Compound	System	Method	Remark	Transition-state energy relative to the gas-phase molecule and pristine glass [eV]	Reaction barrier measured from the molecule's most stable state beside the bond [eV]
low-density amorphous SiO2 network	reaction Si-O + H2O → Si-OH + H-O of one molecule with one Si-O bond, attack on Si bonded to 4 O, cleaving one typical 1.63 Å bond to O that bridges 2 Si at 127°	r²SCAN+rVV10	barely checked against measurements; the glass is a bond-switching model; probably about 0.2 eV too low, to judge by coupled cluster on molecules	1.36	1.84